Computed values

Task: estimate the r²SCAN on r²SCAN+rVV10 geometries result for an isolated slab with 2 metal-atom layers built from bulk ferroelectric Pca21 ZrO₂ in the (010) orientation (polar axis ∥ c, surface O-to-F exchange (2 F per O) at a coverage of 2 exchanged O per 27 Å² on each face) (remark: not checked against measurements; it may have no barrier to the lower form; only metastable).
Answer: E_surf (mean of both faces, relative to the crystal and free HF and H2O at 0 K) -1.0 J m-2 and energy with respect to the bulk monoclinic (P21/c) phase and isolated HF and H₂O molecules at 0 K -821.6 meV per cation

Q: What does r²SCAN give for S on C's site next to a vacancy of C in 4H-SiC (P63mc) (4H polytype, charge 0, on the C site with 4 Si at 1.88 to 1.90 Å) (remark: such values missed their lab check)?
A: The initial-state C 1s BE shift vs. pristine bulk (one atom at 3.0 Å from the defect center, lower-valued of 2 distinct environments there) is -0.19 eV, the initial-state chemical shift of the carbon 1s binding energy, referenced to the perfect lattice, for the atom with the higher value of 2 distinct kinds lying 3.0 Å from the centre of the defect is -0.13 eV, the C 1s EB(defective) − EB(pristine), initial state only, single atom, 3rd highest value of 3 kinds of site at 3.1 Å from the defect centre is -0.13 eV, the initial-state C 1s core-level binding energy shift relative to the pristine crystal for an atom 3.1 Å from the defect center (2nd highest value among 3 inequivalent site types at that distance) is 0.08 eV, the initial-state ΔEB(C 1s) w.r.t. perfect crystal (mean of 4 atoms at r = 3.1 Å from defect center, highest-valued of 3 site types at this r) is 0.26 eV and the carbon 1s initial-state chemical shift in binding energy, referenced to the perfect lattice and averaged over the 2 atoms in the lower-valued of 2 distinct sets lying 3.2 Å from the centre of the defect is 0.26 eV.

Task: estimate the r²SCAN result for S at an interstitial site in cobalt monosilicide (CoSi) (P2₁3, No. 198) (alternative low-energy site, S coordinated by 3 Co and 2 Si, 0.85 Å from the nearest ideal Co position, with host Co displaced off-lattice) (remark: rough, from a coarse k-mesh).
Answer: defect relaxation volume 23.3 Å^3

Task: estimate the r²SCAN result for an O atom (bonded to 1 In and 2 Ga; 3.54 Å from the defect) at interstitial H (charge -1; as a hydroxyl; nearest metals Ga at 2.5 Å, Ga at 2.6 Å, Ga at 2.8 Å, Ga at 3.0 Å and Ga at 3.2 Å) in amorphous InGaO_x (In/Ga = 1/5) (remark: such values missed their lab check; a learned potential made the glass; metals trap two of the electrons, and in HSE06 such forms are almost never as stable as charge +1; includes a lasting rearrangement of the glass).
Answer: ¹⁷O NMR quadrupolar coupling parameter C_Q 5.98 MHz and quadrupole asymmetry parameter η 0.34